Computed values

We ran ωB97M-V/SMD//B3LYP-D4 with 12 explicit outer waters plus a DLPNO-CCSD(T) correction found without them on the ionization of [Co(NO<sub>3</sub>)(H<sub>2</sub>O)<sub>5</sub>]²⁺ in water to H⁺ and the conjugate base [Co(NO<sub>3</sub>)(OH)(H<sub>2</sub>O)<sub>4</sub>]⁺ (ligand, in any protonation state: nitrate) (remark: the same calculation in ωB97M-V/SMD missed its lab check; the method's mean absolute error on like measurements is 1.9 log units) and found that its negative base-10 logarithm of the acid dissociation constant at 25 °C is 3.2.

When a Si dangling bond (backed by two C and one O) near the interface of SiO2 on 3C-SiC(001) (0.7 Å into the 3C-SiC from interface 1) is calculated with HSE06 (remark: one site in one model; this method failed its lab check), the vertical level above valence band of 3C-SiC (charge +1 to 0) is 2.31 eV, the lattice relaxation energy following the vertical +1 → 0 transition is 0.86 eV, the vertical level above valence band of 3C-SiC (charge 0 to +1) is 0.54 eV, the lattice relaxation energy following the vertical 0 → +1 transition is 0.91 eV and the ΔQ (+1/0) is 2.0 amu^½ Å.

We ran r²SCAN+rVV10 on a Cl atom (in ClF, which has no bond to the surface; bonded to F) of reacted ClF3 (split into ClF (with no bond to the surface) and 2 × F (on Ge)) on Ge(100)-(2×1), with one OH and one H on each dimer, and every OH on the same side of the row (coverage 0.78 per nm²) (remark: other products may be lower) and found that its internuclear distance of the chlorine-fluorine bond is 1.68 Å and its height along the surface normal, measured from the adsorbate-free slab's topmost heavy atom is 0.8 Å.

When the gas-phase reaction TaF5(PH3) → TaF5 + PH3 is calculated with a collision-limit estimate on r²SCAN-D4//PBE0-D3(BJ) (remark: not checked against measurements), the log10 k<sub>∞</sub> (s⁻¹), upper bound, 200 °C is 10.9, the log10 k<sub>∞</sub> (s⁻¹), upper bound, 300 °C is 11.9 and the log10 k<sub>∞</sub> (s⁻¹), upper bound, 400 °C is 12.6.

We ran r²SCAN+rVV10 on isolated Co(ads) on biaxially strained Pt(111) (ε = −1.5%, compressive) (remark: this method missed its lab check on metal adatoms; the program warned about an electronic state) and found that its adatom adsorption energy, E<sub>ads</sub> = E(slab+atom) − E(slab) − E(atom) is -4.093 eV.

When the reaction O-SnMe3* + NH3 → O-SnMe2(NH2)* + CH4 (co-reactant's ligand exchange; following O-H* + SnMe4 → O-SnMe3* + CH4; the grafted Sn is bonded to one O of the surface) on OH-terminated α-cristobalite SiO<sub>2</sub>(101) with 4.9 OH nm⁻² as single silanols (computational cell spanning 1.63 nm^2) is calculated with HSE06-D3(BJ)//r²SCAN+rVV10 (remark: not checked against measurements), the energy change on reactant adsorption (adsorbed minus separated) is -0.67 eV, the energy of the separated products relative to the separated reactants is -0.53 eV, the E(adsorbed products before desorption) − E(separated reactants) is -0.68 eV and the gaseous product desorption energy is 0.15 eV.

When a near-interface H interstitial at coherently strained Al<sub>0.5</sub>Ga<sub>0.5</sub>N on GaN(0001) (0.1 Å into the Al0.5Ga0.5N from interface 2, the N face, (000-1), of GaN against Al0.5Ga0.5N, bonded to 1 Ga + 1 N at charge +1, bonded to 2 Al + 1 Ga at charge -1) is calculated with HISS (remark: one site in one model; one charge is only metastable; the same calculation in HSE06 missed its lab check), the defect transition level (+1/0) above E<sub>V</sub> of GaN is 4.16 eV.

We ran PBEsol on HSE06 geometries on a C–B defect pair (C<sub>N</sub>–B<sub>Al</sub>) in AlN (charge 0, spin 1/2, about C1 symmetry, nucleus: Al with 3 N at 1.87 to 1.88 Å and 1 C at 2.10 Å, 2.1 Å from the atom with the most spin) (remark: the isotropic part lacks core polarization) and found that its ²⁷Al isotropic hyperfine coupling constant is 56.4 MHz and its ²⁷Al anisotropic hyperfine constant b (A∥ = a + 2b) is 15.2 MHz.

When an O atom (neighbours Ga at 1.81 Å (which has 4 O), Ga at 1.89 Å (5 O), Ga at 2.19 Å (5 O)) in non-crystalline Ga<sub>2</sub>O<sub>3</sub> (quenched sample no. 6, free of defects, convolved with a 1 eV broadening function, energies calibrated on the observed peak of ZnO) is calculated with r²SCAN with a full core hole (remark: such values missed their lab check; a learned potential made the glass), the oxygen K-edge XAS onset (0.25 Mb cross-section threshold) is 531.92 eV, the absorption-weighted mean photon energy ⟨E⟩ at the O K edge from 528 to 548 eV is 538.91 eV, the energy position of peak 1 of 3 in the O K-edge X-ray absorption near-edge structure is 533.8 eV, the O K-edge XAS peak position (peak 2 of 3) is 538.9 eV and the position of the 3rd of 3 oxygen K-edge X-ray absorption peaks is 541.3 eV.

When an ordered monolayer of the silanetriol C10H7F17O3Si (O-H* + R-Si(OH)3 → O-Si(OH)2R* + H2O, R = 1H,1H,2H,2H-perfluorodecyl) on m-HfO<sub>2</sub>(001) (hydroxylated, 7.6 bridging OH per nm²) (2.53 × 10¹⁴ molecules/cm², 2 per cell) is calculated with rev-vdW-DF2 (remark: this kind of calculation missed its lab check; the silanes aren't cross-linked), the monolayer thickness (top atom of the uncoated surface to top atom of the molecules, excluding H) is 11.7 Å.

We ran HSE06-D3(BJ)//r²SCAN+rVV10 on the reaction O-H* + AlCl3 → O-AlCl2* + HCl (first ligand exchange) on a-Ta<sub>2</sub>O<sub>5</sub> surface, OH coverage 4.7 nm⁻² (1.27 nm² simulation cell) (remark: not checked against measurements; one patch of a glass that a learned potential made) and found that its overall reaction energy, from separated reactants to separated products is -1.84 eV, its reaction energy ΔE, separated reactants → separated products, at the most favorable site found is -2.15 eV, its energy of reaction from isolated reactants to adsorbed products, before any product desorbs is -2.38 eV and its product desorption energy is 0.54 eV.

When the etch step *NH + HF(g) → F (on 1 Ti) + *NH-H (HF splitting its H-F bond) on TiN(111), with a full layer of NH in the places of the next N (0.93 nm² cell) is calculated with r²SCAN+rVV10, the zero-point energy contribution to the activation energy from the adsorbed state is 0.02 eV, the ZPE correction to E<sub>TS</sub> (referenced to separated reactants) is 0.10 eV and the zero-point correction to the adsorption energy before reaction is 0.09 eV.